Formula & Symmetry & Case & Functional & Remark & Result \\
\hline
InScSTe2 & - & sheet, two layers, parallel, S over In & HSEsol & - & calculated Eg 0.60 eV \\
Pb4S2SeTe & Pm & - & r2SCAN & doubtful: it includes the strain energy of another functional's geometry & formation energy per atom -0.58 eV per atom \\
TiTaSiGe & Pmm2 & - & PBE & - & electronic DOS in a window of about ±0.4 eV centered on the Fermi energy 0.510 states/eV per atom \\
PbBr2 & - & sheet, two layers, parallel, Br over a deeper Br & rev-vdW-DF2 & - & a-axis lattice constant 4.404 Å; mean nearest-neighbour distance 3.057 Å; thickness d from the bottommost to the topmost atom 9.749 Å; vertical separation of the two layer centers 6.354 Å \\
BiSbSe3 & Cc & - & RPBE & - & CBM effective mass 0.24 m_e \\
AgCuAl intermetallic & I4mm & - & SCAN & - & calculated Eg 0.00 eV \\
thallium(I) oxide & - & nanosheet, two layers, parallel, Tl over O & HSE06@PBE & - & calculated Eg 1.26 eV \\
Co2Ni2SiGe3 & P1 & 2 + 2 superlattice & PET-OMat-S (machine-learned potential) & - & volume per atom 13.1 Å³ per atom \\